{"formula": "manganese chloride MnCl2", "sg": "P2/m, monoclinic", "case": "transition: Curie", "xc": "r2SCAN+U fit to orders", "Curie-Weiss temperature by the fit to orders [K]": -48, "magnon bandwidth by the fit to orders [meV]": 17, "spin-wave stiffness by the fit to orders [meV Å²]": 27, "lab value": "MnCl2 (phase not stated): Curie-Weiss temperature = -3.3 K (perpendicular component)"}
{"formula": "MnBaAsP", "sg": "Imm2, orthorhombic", "case": "transition: Néel", "xc": "r2SCAN fit to orders", "Curie-Weiss temperature by the fit to orders [K]": -2645}